Computed values

r2SCAN+rVV10 run on P63/mmc titanium(0001) on Fm-3m rubidium iodide (100), coincidence cell 3 finished: shortest distance across = 2.97 Å, interface dipole = 2.65 eV
r2SCAN+rVV10 run on Fm-3m holmium monotelluride (100) on Pm-3m barium stannate (100) finished: shortest distance across = 2.28 Å, interface dipole = -1.17 eV